Computed values

Within DFT-HSE06, interstitial H in amorphous In-Ga-Zn-O with an In:Ga:Zn atomic ratio of 10:1:1 (realization no. 7 of the 177-atom cell, electron chemical potential at the CBM, atomic reference ½H2) (remark: a learned potential made the glass; the activation energy is too high, to judge by measurements) is found to have an E_f + Em (lowest formation energy, long-range migration barrier), q = +1 of -0.14 eV. the elementary step TiCl* + H* ⟶ Ti* + HCl* on N/Ti-terminated TiN(100) was studied in rev-vdW-DF2 (remark: the saddle is only one stage's, and another may be higher; freeing the products takes more than this barrier; DFT didn't follow the whole path; a reactant or product has no intact minimum), where its Ti-Cl bond length in the transition state (breaking bond) equals 2.31 Å, its TS Cl···H distance (bond formation) equals 1.83 Å, its magnitude of the TS imaginary frequency with the slab atoms held fixed equals 503 cm⁻¹, its total net Bader charge of the adsorbed species in the TS geometry equals 0.17 e and its ZPE difference between transition state and initial state equals -0.12 eV. Within r2SCAN+rVV10, aniline adsorbed on β-phase Si3N4 (0001) facet with areal densities [Cl] = 6.0 nm⁻² and [NH] = 6.0 nm⁻² (1.50 nm² surface unit cell) is found to have a change in surface dipole moment per simulation cell upon adsorption (positive when its positive end faces outward) of 0.11 e Å, a ZPVE contribution to the adsorption energy of 0.02 eV and a ΔS_ads^harm at 250 °C, 1 bar of -157 J/(mol K). Within detailed balance with unit sticking on r2SCAN+rVV10//rev-vdW-DF2, SiCl3OCH(CH2N(CH3)2)(CH3) adsorbed on Si-terminated NiSi2(111) (remark: the same calculation in rev-vdW-DF2 missed its lab check on binding energies) is found to have a log10(k_des/s⁻¹) at 200 °C of 6.1, a log10(k_des/s⁻¹) at 300 °C of 8.3 and a log10(k_des/s⁻¹) at 400 °C of 9.8. A Hf atom (bonded to 5 O at 1.98 to 2.08 Å; 2.7 Å into the amorphous HfO2 from the interface) in a stack of HfO2 on Si(001) was studied in r2SCAN ΔSCF on HSE06 geometries (remark: atoms' shifts narrowly missed their lab check; one small model of the interface; the frozen core made Hf's shifts 21% too large in test molecules), where its Hf 4f chemical shift from the average binding energy in the bulk-like region of the amorphous HfO2 equals -0.56 eV. Within rev-vdW-DF2, the H-elimination step BH2N(C(CH3)(NCH3))(CH3)(ad) → BHN(C(CH3)(NCH3))(CH3)(ad) + H(ad) on Co(0001) (remark: this method missed its lab check) is found to have an activation energy from the adsorbed reactant of 0.28 eV and a TS energy vs. gas-phase reactant of -2.11 eV. Within PBEsol on rescaled r2SCAN geometries, a free-standing 0.46 nm diameter [110] nanowire of cubic Al in Fm-3m (3 atoms per period) (remark: not checked against measurements) is found to have an energy ΔE above the bulk crystalline phase (T = 0 K) of 1.209 eV/atom and a surface excess energy based on nominal area at 0 K of 1.40 J m⁻². Within HSE06 on r2SCAN geometries, an In atom (bonded to 4 O; to 5 O without the defect; 3.55 Å from the defect) at interstitial H (charge -1; as a hydroxyl; nearest metals Zn at 2.4 Å, Zn at 2.5 Å, In at 2.7 Å, In at 2.7 Å and In at 3.5 Å) in amorphous InZnO_x (In/Zn = 5/1) (remark: such values missed their lab check, which had only other elements; a learned potential made the glass; it may ionize in a larger cell; metals trap two of the electrons, and in HSE06 such forms are almost never as stable as charge +1; includes a lasting rearrangement of the glass) is found to have an indium-115 quadrupolar coupling C_Q of -335 MHz. Within optB88-vdW on rev-vdW-DF2 geometries, an ordered monolayer of the sulfonic acid C10H5F17O3S (R-SO3H → RSO3* + H*, R = 1H,1H,2H,2H-perfluorodecyl, H* on a surface anion) on bare α-Al2O3(0001) slab (2.56 molecules per square nanometre, with 1 in the computational cell) (remark: not checked against measurements) is found to have an energy change per molecule on reaction of the gas with the uncoated surface (negative if energy is released) of -4.10 eV. Within PBEsol on r2SCAN geometries, W on Ni's site at the antiphase boundary on (110) in cubic NiAl in Pm-3m (1/2[1-11] shift, after a sideways translation away from the ideal geometry) (remark: not checked against measurements) is found to have a segregation energy at the site closest to the fault plane (negative = bound) of -0.238 eV. the gas-phase reaction AuF → Au + F was studied in a collision-limit estimate on ωB97M-V//PBE0-D3(BJ) (remark: not checked against measurements), where its upper limit of log10 k∞ (k∞ in s⁻¹) at 200 °C equals -17.9, its upper limit of log10 k∞ (k∞ in s⁻¹) at 300 °C equals -12.2 and its upper limit of log10 k∞ (k∞ in s⁻¹) at 400 °C equals -8.1. an O dangling bond (backed by one Si) with added H near the interface of SiO2 on Si(001) (model 2) (at a depth of 3.8 Å in amorphous SiO2 from interface 2) was studied in DFT-HSE06 (remark: one site in one model; its depth differs with its charge; a lower structure may be missing; this method missed its lab check), where its binding energy relative to an isolated H atom with the Fermi level at the Si valence band maximum (positive = bound) equals 5.04 eV, its hydrogen binding energy referenced to the free atom for a Fermi level in the middle of the silicon band gap (positive when bound) equals 4.47 eV and its H binding energy with respect to the isolated atom, Fermi energy at the conduction-band edge of Si (positive if binding is favourable) equals 3.91 eV. Within HSE06-D3(BJ)//r2SCAN+rVV10, the reaction Mg* + 2 F* + 2 CO(g) → Mg vacancy + MgF2(CO)2(g) at a top Mg atom (originally bonded to 5 F) on MgF2(110) (surface unit cell of 1.58 nm²) (remark: not checked against measurements) is found to have an overall energy of reaction per atom etched of 5.10 eV. gaseous B(OiPr)2⁻ (singlet, anion of: diisopropoxoboron) was studied in ωB97X-D3(BJ), where its energy of zero-point vibrations equals 5.427 eV. Ge incorporated on the Al sublattice in wurtzite AlN (charge 0, spin 1/2, about Cs symmetry, nucleus: Al with 4 N at 1.86 to 1.89 Å, 3.2 Å from the atom with the most spin) was studied in DFT-HSE06 (remark: this charge is never the stable one; the isotropic part lacks core polarization), where its principal ²⁷Al hyperfine coupling of smallest magnitude equals 18.4 MHz, its intermediate-magnitude principal value of the ²⁷Al hyperfine tensor equals 18.5 MHz and its ²⁷Al principal hyperfine constant Aii (largest in magnitude) equals 24.5 MHz. CHNH* dissociation to CNH* + H* at the (10-11) surface of ruthenium was studied in rev-vdW-DF2, where its C-H bond length in the transition state (breaking bond) equals 1.52 Å, its magnitude of the TS imaginary frequency with the slab atoms held fixed equals 847 cm⁻¹, its total net Bader charge of the adsorbed species in the TS geometry equals -0.67 e and its ZPE difference between transition state and initial state equals -0.16 eV.